Simulation summary

crystal	system	theory	remark	result
a-MoO3 surface (4.1 OH nm⁻²) representing the native oxide of molybdenum	reaction RuCp2 → Ru(C5H5)* + C5H5* (RuCp2 = bis(cyclopentadienyl)ruthenium), 1.46 nm² of surface per supercell	rev-vdW-DF2//r2SCAN+rVV10	not checked against measurements; one patch of a glass that a learned potential made	reaction energy from the separated reactants to the adsorbed products 1.72 eV
Si(100)-(2×1), with one Cl on each dimer atom	reaction Cl* + Si3H8 → SiH3* + SiH2(SiH3)Cl, 1.18 nm² cell	ωB97M-V//r2SCAN+rVV10	not checked against measurements; other bonds change too	reaction energy from the separated reactants to the adsorbed products -0.65 eV; E(separated products) − E(separated reactants) -0.30 eV; product desorption energy 0.35 eV
clean W(110)	reaction [C4H9S]* + W(CO)6 → [C4H9S]W(CO)5* + CO at a full inhibitor layer of butanethiol (bound by BuSH → C4H9S* + ½ H2; 6.1 per nm²), 1.48 nm² of surface per supercell	rev-vdW-DF2//r2SCAN+rVV10	not checked against measurements; other bonds change too	E(separated products) − E(separated reactants) 1.97 eV
H/Co(0001) (θ = 1 ML, fcc hollows)	reaction Ru(tmm)(CO)3 → Ru(tmm)(CO)2* + CO* (Ru(tmm)(CO)3 = tricarbonyl(trimethylenemethane)ruthenium), 0.84 nm² of surface per supercell	rev-vdW-DF2//r2SCAN+rVV10	not checked against measurements	energy change from isolated reactants to adsorbed products, surface annealed 0.66 eV
amorphous HfO2 with 6.7 OH per nm²	reaction [C2H5O]* + Hf(NEtMe)4 → NEtMe* + [C2H5O]Hf(NEtMe)3 (Hf(NEtMe)4 = tetrakis(ethylmethylamido)hafnium) at a full inhibitor layer of ethanol (bound by EtOH + OH* → C2H5O* + H2O; 5.9 per nm²), 1.19 nm² cell	optB88-vdW//r2SCAN+rVV10	not checked against measurements; one patch of a glass that a learned potential made	reaction energy from the separated reactants to the adsorbed products -0.54 eV; E(separated products) − E(separated reactants) 0.36 eV
amorphous SiO2 with an OH density of 4.1 nm⁻² and an adsorbed O-Ru(cymene)(chd·H)* left by O-H* + Ru(cymene)(chd)	reaction Ru(cymene)(chd·H)* + H2 → Ru(chd·H)(H2)* + cymene (with further changes of bonds), 1.45 nm² of surface per supercell	ωB97M-V//r2SCAN+rVV10	not checked against measurements; one patch of a glass that a learned potential made; other bonds change too; the precursor's own reaction is doubtful; the slab has a lower form	reaction energy from the separated reactants to the adsorbed products 0.85 eV; E(separated products) − E(separated reactants) 1.92 eV; product desorption energy 1.07 eV
clean Ru(0001)	reaction [C6H6N]* + Al(iBu)3 → iBu* + [C6H6N]Al(iBu)2* (Al(iBu)3 = triisobutylaluminium) at a full inhibitor layer of aniline (bound by aniline → C6H6N* + ½ H2; 1.9 per nm²), 1.57 nm² of surface per supercell	rev-vdW-DF2//r2SCAN+rVV10	not checked against measurements	reaction energy from the separated reactants to the adsorbed products -1.10 eV
bare amorphous Al2O3	reaction [C6H5N]H* + Ru(EtCp)2 → [C6H5N]Ru(EtCp)* + EtCpH (Ru(EtCp)2 = bis(ethylcyclopentadienyl)ruthenium) at a full inhibitor layer of aniline (bound by aniline → C6H6N* + H*; 2.7 per nm²), 1.11 nm² cell	ωB97M-V//r2SCAN+rVV10	not checked against measurements; one patch of a glass that a learned potential made	reaction energy from the separated reactants to the adsorbed products 1.32 eV